{"formula": "FeCo3Pd2", "sg": "P-3m1", "case": "(10-10) surface, 9.1 Å thin film", "xc": "GGA-PBEsol", "work function [eV]": 4.82}
{"formula": "Ni4InSn6", "sg": "I-42m", "case": "(001) surface, 4.7 Å thin film", "xc": "HSE06 hybrid DFT", "work function [eV]": 4.35}
{"formula": "Au2BrI", "case": "zinc substitutional on gold (ZnAu) in a sheet, 25% Zn-doped", "xc": "DFT-LDA", "remark": "doubtful", "work function [eV]": 4.88}
{"formula": "TiV2NiSi2", "sg": "R-3m", "case": "(11-20) surface, 7.4 Å thin film", "xc": "HSE06 hybrid DFT", "work function [eV]": 3.94}